Task: estimate the SevenNet-l3i5+D3(BJ) (machine-learned potential) result for rhombohedral SbGa3O6 [R3].
Answer: volume 11 Å³/atom